Calculated properties

When HgSnS3 (space group P21/m) (carriers: holes, per-atom: 0.1) is calculated with PBEsol, the superconducting transition temperature at a doping of 0.1 holes per atom is 0.4 K, the anisotropic T_c at a doping of 0.1 holes per atom is 0.5 K, the electron-phonon coupling constant λ at a doping of 0.1 holes per atom is 0.47 and the ω_log at 0.1 holes/atom is 4.8 meV.
We ran PBEsol on MgZnSi2P4 (space group I-4) (carriers: holes, per-atom: 0.1) and found that its superconducting transition temperature at a doping of 0.1 holes per atom is 10.8 K, its anisotropic T_c at a doping of 0.1 holes per atom is 12.1 K, its electron-phonon coupling constant λ at a doping of 0.1 holes per atom is 0.86 and its ω_log at 0.1 holes/atom is 18.3 meV.